crystal, space group, case, theory, net unpaired spin inside the atomic Voronoi polyhedron [electrons], s contribution to the site's PAW-sphere spin magnetisation [electrons], PAW-sphere p spin population of the atom [electrons], d-orbital spin population in the atom's PAW sphere [electrons]
diamond cubic Si, Fd-3m, "Nb on Si's site, charge -1, spin 1, about Td symmetry, nucleus: Si with 3 Si at 2.34 Å and 1 Nb at 2.50 Å, 2.5 Å from the atom with the most spin, mean of 4 alike", DFT-HSE06, 0.044, -0.007, -0.017, 0.011